Calculated properties

Calculations on HNMe2 adsorbed on α-cristobalite SiO2(101) with 2.4 OSiMe3 and 2.4 OH per nm² (molecular adsorbate, areal density 0.61 nm⁻²) with rev-vdW-DF2//r2SCAN+rVV10 (remark: not checked against measurements; distant slab atoms move, so it may depend on the cell's size; one of several forms of this termination) yield an adsorption energy (negative if bound) of -0.65 eV. With ωB97M-V//r2SCAN+rVV10, we obtain for HCl adsorbate on a hydroxylated α-Al$_2$O$_3$(0001) surface with a bridging OH coverage of 15.3 per nm² (molecular adsorbate, areal density 0.73 nm⁻²) (remark: not checked against measurements; at best metastable, as a reacted form is lower in r2SCAN+rVV10) an adsorption energy (negative if bound) of -0.38 eV. With HSE06-D3//r2SCAN+rVV10, we obtain for acetic acid adsorbed on hydroxylated monoclinic HfO2(001), with 7.6 bridging OH per nm² (molecular adsorbate, areal density 0.95 nm⁻²) (remark: not checked against measurements; at best metastable, as a reacted form is lower in r2SCAN+rVV10) an adsorption energy (negative if bound) of -1.29 eV. With RPBE-D3//r2SCAN+rVV10, we obtain for SiCl$_4$ on the Si(100)-(2×1):F surface, one F on every dimer atom (molecular adsorbate, areal density 0.85 nm⁻²) (remark: not checked against measurements) an adsorption energy (negative if bound) of -0.14 eV.